Computed values

[PET-MAD-S 1.6 (machine-learned potential)] Ta3NbMo4 (P4/mmm), Ti substituting for Ta (site 3 of 3), 1 in 12: substitution energy = 0.2 eV
[MACE-MPA-0 (machine-learned potential)] KNaMg2Bi2 (P4mm), Te-for-Bi substitution (site 1 of 2), 1/8 substitution: substitution energy = -1.1 eV
[r²SCAN] KCu2NbSe4 (Pm), Ni-for-Cu substitution (site 2 of 2), 1/8 substitution: substitution energy = 0.3 eV
[PET-OMAD-S+D3(BJ) (machine-learned potential)] Sc4InAlN6 (Pmm2), Pb-for-In substitution, 1/4 substitution (remark: doubtful): substitution energy = 2.3 eV
[r²SCAN] Ba2PdAg3Sb4 (P-4m2), Cu-for-Ag substitution (4-fold site), 1/12 substitution: substitution energy = 0.0 eV
[HSE] HgZn3Se2Te2 (P3m1), In-for-Zn substitution (next to 4 Se), 1/12 substitution (remark: doubtful: it includes the strain energy of another functional's geometry): substitution energy = 1.2 eV
[GGA-PBEsol] Li2MgGeTe4 (I-4), Br-for-Te substitution, 1/16 substitution: substitution energy = -0.8 eV
[PET-OMat-S (machine-learned potential)] Mg5Zn3O8 (P2/m), Li substituting for Mg (site 2 of 3), 1 in 10: substitution energy = 2.4 eV
[r2SCAN+D4] Lu2O3 (R-3c), N-for-O substitution, 1/18 substitution: substitution energy = 5.5 eV
[r2SCAN+rVV10] V8W (I4/mmm), Mn-for-vanadium substitution (14-fold site), 1/24 substitution: substitution energy = -0.3 eV
[PET-OMat-S (machine-learned potential)] Ga6AlP2As5 (Cm), Sb-for-P substitution (next to 1 Al and 3 Ga), 1/6 substitution: substitution energy = 0.8 eV
[GGA-PBEsol] ScBiO4 (Cmmm), Hf-for-Sc substitution, 1/4 substitution: substitution energy = -1.3 eV
[PBEsol+D3(BJ)] ZnTe (Pmmn), Cd-for-Zn substitution (site 1 of 2), 1/12 substitution (remark: doubtful: it includes the strain energy of another functional's geometry): substitution energy = -0.1 eV
[r2SCAN+rVV10] V3Co (Pm-3n), Ge substituting for Co, 1 in 8: substitution energy = -0.5 eV
[r²SCAN] Ca6SnO8 (Fm-3m), S substituting for O (6-fold site), 1 in 16: substitution energy = 3.7 eV
[optB88-vdW] La2PtNi4Sb3 (C222), Cd-for-Sb substitution (5-fold site), 1/9 substitution (remark: doubtful: it includes the strain energy of another functional's geometry): substitution energy = 1.4 eV